Calculations on intact adsorbed AlMe2(OiPr) on NH-terminated TiN(111) (1 ML of NH on the sites of the next N layer) (coverage 1.08 per nm²) with r2SCAN on r2SCAN+rVV10 geometries (remark: an idealized termination) yield a work function of the adsorbate-covered surface of 3.67 eV. With r2SCAN on r2SCAN+rVV10 geometries, we obtain for adsorbed atomic Br on (2×2)-O_fcc/Ir(111) at θ_O = 0.25 (coverage 0.98 per nm²) a work function of the adsorbate-covered surface of 5.93 eV. With r2SCAN on r2SCAN+rVV10 geometries, we obtain for reacted ClF3 (split into Cl (on Al) and 3 × F (on Al)) on bare Al(111) (coverage 0.91 per nm²) (remark: other products may be lower) a work function of the adsorbate-covered surface of 4.85 eV. With r2SCAN on r2SCAN+rVV10 geometries, we obtain for the adsorbed product of the step AlMe3 → AlMe2* + Me* on bare Cu(100) (coverage 0.99 per nm²) (remark: the product may have lower forms) a work function of the adsorbate-covered surface of 4.27 eV.